Calculated properties

r²SCAN+rVV10 predicts that Ag2PuBr8 (space group C2/m) has a hole DOS mass mdh of 3.0 m_e, a VB effective density of states at room temperature of 1.3e+20 cm^-3 and a valence-band separation Ev1 − Ev2 within the VBM spin channel of 0.00 eV. r²SCAN+U+rVV10 gives monoclinic Cl₂F₂In₂V (space group C2/m, No. 12) a hole DOS mass mdh of 8.5 m_e, a VB effective density of states at room temperature of 6.3e+20 cm^-3 and a valence-band separation Ev1 − Ev2 within the VBM spin channel of 0.00 eV. r²SCAN+rVV10 gives monoclinic Bi₃PS₃ (space group P2₁/m, No. 11) a hole DOS mass mdh of 0.47 m_e, a VB effective density of states at room temperature of 8e+18 cm^-3 and an energy separation between the two highest valence bands of 0.18 eV. r²SCAN+rVV10 predicts that orthorhombic Ca₂Cs₃H₇ (space group Cmmm, No. 65) has a hole DOS mass mdh of 1.1 m_e, a VB effective density of states at room temperature of 2.7e+19 cm^-3 and an energy separation between the two highest valence bands of 0.16 eV. r²SCAN+rVV10 gives orthorhombic Br₂SSc₂Se (space group Pmm2, No. 25) a hole DOS mass mdh of 1.1 m_e, a VB effective density of states at room temperature of 2.8e+19 cm^-3 and an energy separation between the two highest valence bands of 0.11 eV. r²SCAN+rVV10 predicts that MgGeSe3 (space group P21/m) has a hole DOS mass mdh of 2.0 m_e, a VB effective density of states at room temperature of 7.3e+19 cm^-3 and an energy separation between the two highest valence bands of 0.21 eV. r²SCAN+rVV10 predicts that Sc2PuI6 (space group C2/m) has a hole DOS mass mdh of 1.5 m_e, a VB effective density of states at room temperature of 4.5e+19 cm^-3 and a valence-band separation Ev1 − Ev2 within the VBM spin channel of 0.24 eV. r²SCAN+rVV10 gives orthorhombic AgO₃TeTl (space group Iba2, No. 45) a hole DOS mass mdh of 13 m_e, a VB effective density of states at room temperature of 1.1e+21 cm^-3 and an energy separation between the two highest valence bands of 0.00 eV. r²SCAN+rVV10 predicts that orthorhombic CdS₃Sn₂ (space group Imm2, No. 44) has a hole DOS mass mdh of 1.2 m_e, a VB effective density of states at room temperature of 3.3e+19 cm^-3 and an energy separation between the two highest valence bands of 0.00 eV. r²SCAN+rVV10 predicts that gamma-Hf(H₂PO₄)(PO₄)·2H₂O has a hole DOS mass mdh of 8.1 m_e, a VB effective density of states at room temperature of 5.8e+20 cm^-3 and an energy separation between the two highest valence bands of 0.02 eV. r²SCAN+rVV10 predicts that monoclinic I₈La₂Sn (space group C2/m, No. 12) has a hole DOS mass mdh of 3.8 m_e, a VB effective density of states at room temperature of 1.9e+20 cm^-3 and an energy separation between the two highest valence bands of 0.54 eV. r²SCAN+rVV10 predicts that β-tin monoselenide has a hole DOS mass mdh of 0.24 m_e, a VB effective density of states at room temperature of 2.9e+18 cm^-3 and an energy separation between the two highest valence bands of 0.94 eV. r²SCAN+rVV10 predicts that orthorhombic C₁₂H₉InO₆ (space group Pmc2₁, No. 26) has a hole DOS mass mdh of 2.7 m_e, a VB effective density of states at room temperature of 1.1e+20 cm^-3 and an energy separation between the two highest valence bands of 0.80 eV. r²SCAN+rVV10 gives monoclinic CrPS₂Se₂ (space group C2/m, No. 12) a hole DOS mass mdh of 1.6 m_e, a VB effective density of states at room temperature of 4.8e+19 cm^-3 and a valence-band separation Ev1 − Ev2 within the VBM spin channel of 0.07 eV. r²SCAN+rVV10 predicts that monoclinic C₄H₁₆In₂N₂S₇Sb₂ (space group C2/c, No. 15) has a hole DOS mass mdh of 6.8 m_e, a VB effective density of states at room temperature of 4.4e+20 cm^-3 and an energy separation between the two highest valence bands of 0.00 eV. r²SCAN+rVV10 gives RbTaOBr2Cl2 (space group C2) a hole DOS mass mdh of 2.1 m_e, a VB effective density of states at room temperature of 7.8e+19 cm^-3 and an energy separation between the two highest valence bands of 0.16 eV.